First-principles data

| Formula | Space group | System | Functional | Remark | Result |
|---|---|---|---|---|---|
| initial complex formed between IrCl3 and SiH2 in the gas phase en route to the insertion product Ir(SiH2Cl)Cl2 | - | triplet state | r2SCAN-D4//ωB97X-D3(BJ) | not checked against measurements; strong spin-orbit coupling is left out | enthalpy at 298 K relative to the separated reactants -311.4 kJ/mol |
| BeSe | F-43m | 1/2[1-10](111) slip, shuffle set | LDA on r2SCAN geometries | not checked against measurements | unstable stacking fault energy (also relaxed sideways) 1264 mJ/m² |
| SiH2OC(CH3)(CHC(CH3)(O))* → SiHOC(CH3)(CHC(CH3)(O))* + H* on Ir(211) | - | - | r2SCAN+rVV10//rev-vdW-DF2 | not checked against measurements; a pose with a barely broken bond is lower | reaction energy (each species adsorbed separately) -1.53 eV |
| substrate-free ZrO2 film with a thickness of 6 cation layers, cut parallel to the (010) plane of the polar Pca21 crystal | - | uncapped slab with 1×2 periodicity, polar axis ∥ c | r2SCAN+rVV10 | the same calculation in HSE06 missed its lab check; the k-mesh can miss a band edge | ionisation energy (from the bulk band edge, face with the higher vacuum level) 8.35 eV; ionisation energy (from the bulk band edge, face with the lower vacuum level) 7.64 eV |
| ferroelectric orthorhombic HfO2 | - | point defect Va_O, at the O site with 4 Hf neighbors (average distance 2.18 Å), spin moment 0 μB in the 0 charge state and 1 μB in the -1 charge state | DD-r2SCAN + one-dimensional multiphonon theory with HSE06 coupling | from an extrapolated curve; such values missed their lab check badly, and real capture can be far faster | direct multiphonon capture cross-section at 300 K (electron capture at charge 0) 4.6e-15 cm² |
| SiC | P6_3mc | boron on the silicon sublattice at the Si core of a basal 30° Shockley partial, 4H polytype, Burgers vector 1/3⟨1-100⟩, line along ⟨11-20⟩, glide plane (0001), core structure: glide set, with its core atoms paired along the line, one defect per 12.3 Å of line | HSE06 on r2SCAN geometries | the same calculation in r2SCAN missed its lab check in Si | binding energy to the dislocation (positive if they attract, Fermi level at mid-gap, charge +1 at the core and -1 in the bulk) 1.23 eV; binding energy to the dislocation (positive if they attract, charge 0) 2.39 eV; binding energy to the dislocation (positive if they attract, charge -1) 0.72 eV |
| atomic F adsorbed on Co/Si-terminated CoSi(100) | - | - | optB88-vdW//rev-vdW-DF2 | the same calculation in rev-vdW-DF2 missed its lab check on binding energies | harmonic free energy of adsorption at 10 Pa (200 °C) -4.01 eV; harmonic free energy of adsorption at 10 Pa (300 °C) -3.80 eV; harmonic free energy of adsorption at 10 Pa (400 °C) -3.59 eV |
| sinoite (Si2ON2) | - | point defect Cl_O | DFT-HSE06 | - | distance from the Cl atom to its nearest neighbour, Si (charge +1) 2.18 Å; displacement of the Cl atom from the lattice site (charge +1) 0.63 Å; distance from the Cl atom to its nearest neighbour, Si (charge -1) 2.42 Å; displacement of the Cl atom from the lattice site (charge -1) 1.83 Å |
| gaseous GaCl2(NHtBu)⁻ | - | doublet, anion of: (tert-butylamido)dichlorogallium | ωB97X-D3(BJ) | - | shortest Ga-Cl distance (center to ligand) 2.277 Å; longest Ga-Cl distance (center to ligand) 2.303 Å; Ga-N distance 1.897 Å; Cl-Ga-Cl angle 107 degrees; smallest Cl-Ga-N angle 102 degrees; largest Cl-Ga-N angle 112 degrees |
| phosphorus–vanadium neutral-atom pair in isolation | - | head-on approach along the lowest potential curve found, at the stated c.m. energy | scalar-relativistic LDA | not checked against measurements | distance of closest approach (at 1000 eV) 0.449 Å; distance of closest approach (at 3000 eV) 0.2949 Å |
| Ru(C5H5)2 in the solid state | - | molecular solid crystallizing in Pnma with 4 formula units in the primitive cell | PBE0-D4//rev-vdW-DF2 | the same calculation in rev-vdW-DF2 missed its lab check on differences between like compounds; melting and decomposition are ignored; this method overstates metal-organics' vapor pressures, on average over tenfold | log10 of the vapor pressure in Pa (25 °C) 1.2; log10 of the vapor pressure in Pa (75 °C) 3.1; log10 of the vapor pressure in Pa (125 °C) 4.5; sublimation temperature at a vapor pressure of 1 Torr 321 K |
| gas-phase reaction Si(NiPr2)(OMe)3 → Si(NHiPr)(OMe)3 + propene | - | - | ωB97M-V//PBE0-D3(BJ) | not checked against measurements | reaction enthalpy at 298 K 64.0 kJ/mol; Gibbs energy of reaction at 298 K and 1 bar 5 kJ/mol; Gibbs energy of reaction at 500 K and 1 bar -35 kJ/mol; Gibbs energy of reaction at 700 K and 1 bar -75 kJ/mol |
| LaFe4P12 | Im-3 | r2SCAN-optimized geometry | DFT-r2SCAN | - | product ρλ of resistivity and mean free path (constant mean free path) 36.2 ×10⁻¹⁶ Ω m² |
| amorphous indium-gallium oxide (2:1 In:Ga) | - | Ga atom (bonded to 4 O at 1.81 to 1.88 Å) (the higher in coupling of 2 such), pristine structure from quench run 1 | r2SCAN with semicore states | such values missed their lab check; a learned potential made the glass | quadrupole coupling C_Q of ⁷¹Ga 28.3 MHz |
| Al(CH3)2Br adsorbed on Mo(321) | - | - | detailed balance with unit sticking on rev-vdW-DF2 | this method missed its lab check on binding energies; some starts fell apart, so it may be short-lived | log10 of the desorption rate constant in s⁻¹ (200 °C) -11.8; log10 of the desorption rate constant in s⁻¹ (300 °C) -6.5; log10 of the desorption rate constant in s⁻¹ (400 °C) -2.9 |
| atomic Ti overlayer on the Si-Ti co-terminated (0001) face of Ti5Si3 | - | in-plane cell area 1.44 nm² | r2SCAN+rVV10//rev-vdW-DF2 | not checked against measurements; lies above a mixture of thinner and denser layers in rev-vdW-DF2; run without spin, with rev-vdW-DF2's change with spin added; the program warned about an electronic state | mean formation energy per adsorbate (12.5 per nm², against Ti(s)) 0.11 eV |